According to r2SCAN on r2SCAN+rVV10 geometries, a free-standing (101) film of 5 cation layers cut from tetragonal (P42/nmc) HfO2 (indexed on a 3.6 × 3.6 × 5.2 Å cell, with 5 H2O taken up on each face per 45 Å² cell) (remark: not checked against measurements; it may have no barrier to the lower form; some molecules are loosely bound and turn easily; sensitive to the arrangement of H; only metastable) has an unsigned vacuum potential jump ΔV_vac between opposite faces of 0.00 eV.
According to LDA on r2SCAN+rVV10 geometries, an unsupported 6-cation-layer ZrO2 (100) slab cleaved from the antipolar Pbca phase (indexed on a 10.1 × 5.3 × 5.1 Å cell, with 1 HCl taken up on each face per 27 Å² cell) (remark: not checked against measurements; sensitive to the arrangement of H) has an unsigned vacuum potential jump ΔV_vac between opposite faces of 0.00 eV.
According to PBEsol on r2SCAN+rVV10 geometries, a free-standing (110) slab of monoclinic (P21/c) Hf0.5Zr0.5O2 with 8 cation layers (Hf and Zr in alternate planes, with 3 H2O taken up on each face per 38 Å² cell) (remark: not checked against measurements; sensitive to the arrangement of H) has an unsigned vacuum potential jump ΔV_vac between opposite faces of 0.10 eV.